Computed values

When neutral N at an interstitial site in monoclinic Cu3 Ni8 in C2/m (33-site supercell) is calculated with HSE06, the total spin moment per cell is 16.26 μB and the largest on-site spin moment is 1.092 μB.
When a neutral missing Eu atom in orthorhombic europium diiodide (EuI2) in Pbca (24-site supercell) is calculated with PBEsol, the total spin moment per cell is 47 μB and the largest on-site spin moment is 6.782 μB.
When substitutional Cu on the Mn site in orthorhombic K2 Mn1 Se2 in Ibam (1 out of 6) is calculated with PBEsol (remark: not the ground state), the total spin moment per cell is 24 μB and the largest on-site spin moment is 4.182 μB.
We ran r2SCAN on substitutional Sb on the Sn site (6-fold site) in a sheet of ditin trioxide (Sn2O3) (1 out of 12) and found that its total spin moment per cell is 1 μB and its largest on-site spin moment is 0.178 μB.
When substitutional P on the Se site in tetragonal F2 Mn2 O1 Se2 Sr2 in I4/mmm (1 out of 8) is calculated with MS1 (remark: doubtful), the total spin moment per cell is 0.048 μB and the largest on-site spin moment is 4.308 μB.
When substitutional Mn on the Cd site (next to 3 S and 3 Se) in monoclinic Cd4 Pb1 S3 Se2 in C2/m (1 out of 12) is calculated with HSE06+SOC, the total spin moment per cell is 4.997 μB, the largest on-site spin moment is 4.539 μB and the largest orbital moment magnitude on any atom is 0.001 μB.
We ran PBEsol on a neutral Rb vacancy in Rb2SnSb2 in Ibam (30-atom cell) (remark: doubtful: it relaxed to a cell whose proportions differ from the given one's by over 8%) and found that its total spin moment per cell is 0.520 μB and its largest on-site spin moment is 0.053 μB.
When a neutral Mn vacancy in Hf5MnSb2 in C2/c (32-atom cell) is calculated with r2SCAN (remark: doubtful), the total spin moment per cell is 3.83 μB.
When a neutral missing As atom (site 2 of 5) in trigonal Al2 As5 In4 P1 in P3m1 (36-site supercell) is calculated with HSE06 (remark: doubtful), the total spin moment per cell is 1 μB.
When substitutional Re on the Nb site in lithium niobite (LiNbO2) (1 out of 8) is calculated with LDA, the total spin moment per cell is 0.000 μB and the largest on-site spin moment is 0.000 μB.
We ran TPSS on a neutral S vacancy in Na2SO3 in P-3 (36-atom cell) and found that its total spin moment per cell is 4 μB and its largest on-site spin moment is 1.025 μB.
When substitutional P on the N site in tetragonal Ca2 Co1 N2 Ni1 in P4_2/mnm (1 out of 8) is calculated with HSE06 (remark: doubtful), the total spin moment per cell is 4 μB and the largest on-site spin moment is 1.827 μB.
When Bi substituting for Pb (4-fold site) in BaPb2F5I in P4/nmm (1 in 8) is calculated with LMBJ, the total spin moment per cell is 1 μB and the largest on-site spin moment is 0.448 μB.
When substitutional Pt on the Al site in 2H delafossite silver aluminum oxide (1 out of 8) is calculated with BEEF-vdW (remark: doubtful), the total spin moment per cell is 0.187 μB and the largest on-site spin moment is 0.084 μB.
When substitutional Cr on the Pb site in pyrite-type lead(IV) oxide in Pa-3 (1 out of 8) is calculated with r2SCAN (remark: doubtful: the run may have ended in a false, metastable or unconverged electronic or spin state), the total spin moment per cell is 1.969 μB and the largest on-site spin moment is 1.893 μB.
We ran PBEsol on substitutional P on the S site (site 1 of 3) in orthorhombic Hf1 S3 Se1 Sn1 in Imm2 (1 out of 12) (remark: doubtful) and found that its total spin moment per cell is 0.102 μB and its largest on-site spin moment is 0.043 μB.
When substitutional Cl on the F site (next to 1 Fe and 2 Mg) in monoclinic F4 Fe1 Mg1 in C2/c (1 out of 16) is calculated with PBEsol, the total spin moment per cell is 16 μB and the largest on-site spin moment is 3.496 μB.
We ran PBEsol on substitutional Sb on the Te site (site 3 of 5) in a sheet of Ga4 In2 Se1 Te5 (1 out of 15) (remark: doubtful) and found that its total spin moment per cell is 0.500 μB and its largest on-site spin moment is 0.121 μB.
We ran PBEsol on substitutional I on the Se site (3-fold site) in gamma-Sr2GeSe4 (1 out of 16) (remark: doubtful: the moment doesn't fit the electron count, so bands are partly filled on this k-mesh) and found that its total spin moment per cell is 0.833 μB and its largest on-site spin moment is 0.164 μB.
When P substituting for Si (site 1 of 5) in Ti3Si5C8 in P3m1 (5% P) is calculated with BLYP (remark: doubtful), the total spin moment per cell is 0.009 μB and the largest on-site spin moment is 0.004 μB.
When a neutral missing O atom (site 2 of 3) in monoclinic Mg1 Ni2 O4 in C2/m (28-site supercell) is calculated with HISS, the total spin moment per cell is 8 μB and the largest on-site spin moment is 1.718 μB.
When Pb substituting for La (site 2 of 2) in NaLa2NbO6 in R3 (1 in 6) is calculated with LDA (remark: doubtful), the total spin moment per cell is 0.003 μB and the largest on-site spin moment is 0.000 μB.
We ran rev-vdW-DF2 on Bi substituting for Cd (next to 4 Se) in MgCd4S3Se2 in Cm (1 in 12) (remark: doubtful: the moment doesn't fit the electron count, so bands are partly filled on this k-mesh) and found that its total spin moment per cell is 0.877 μB and its largest on-site spin moment is 0.267 μB.
When substitutional As on the Te site in trigonal Cd1 Pb2 Se1 Te2 in P-3m1 (1 out of 8) is calculated with PBEsol (remark: doubtful), the total spin moment per cell is 0.259 μB and the largest on-site spin moment is 0.037 μB.